Computed values

AlBN2 [P-4m2, no. 115] | GW (G₀W₀@PBE) | calculated band gap: 4.52 eV
GaAlAs2 [Pmn21], (110) surface, 10.8 Å film | HSE06@PBE | calculated band gap: 1.48 eV
ordered CdSe0.5Te0.5 [R3m, no. 160] | DFT-PBEsol | calculated band gap: 0.17 eV
Ti3CuAl2 (001) surface [P2/m, no. 10], t_film = 20.4 Å | DFT-PBE | calculated band gap: 0.00 eV
rock-salt ZnO [Fm-3m], (001) surface, 6.4 Å film | HSE06@PBE | calculated band gap: 2.47 eV [expt.: bulk ZnO (phase not stated): band gap 3.2 eV (probably optical gap)]
C2Si (11-20) surface [P3m1, no. 156], t_film = 8.8 Å | HSE03 | calculated band gap: 0.34 eV
ordered W0.25Mo0.75Se0.5Te1.5 [Pm, no. 6] | GW (G₀W₀@PBE) | calculated band gap: 0.95 eV
FeNiB2 [Pmn21], (010) surface, 20.8 Å film | DFT (LDA) (remark: doubtful) | calculated band gap: 0.00 eV
SnSb2Te4 [R-3m, no. 166], free-standing 2D crystal, 2-layer-thick film | rev-vdW-DF2 | calculated band gap: 0.35 eV
TiNiGe [Pnma], (100) surface, 12.2 Å film | DFT (LDA) | calculated band gap: 0.00 eV
Sc2AlN3, (10-10)-oriented film, ≈8-Å-thick layer, film plane {211} in the underlying cubic frame, outermost Sc exchanged for Lu | DFT-HSE06 | calculated band gap: 1.22 eV
ordered GaP0.25As0.5Sb0.25 (010) surface [Cm, no. 8], t_film = 4.1 Å | DFT-PBE | calculated band gap: 1.45 eV
Re3Se4Cl [P-1] | r2SCAN+rVV10 | calculated band gap: 1.13 eV [expt.: optical gap 1.48 eV (indirect, exfoliated multilayer flakes)]
ordered Sn0.5Ge0.5O2 (100) surface [P-421m, no. 113], t_film = 6.9 Å | PBE0@PBE | calculated band gap: 4.12 eV
SnZnSeTe [R3m], (11-20) surface, 8.1 Å film | DFT-PBEsol | calculated band gap: 1.01 eV
Ti3Co2NiGe3 [Amm2, no. 38] | vdW-DF-cx | calculated band gap: 0.00 eV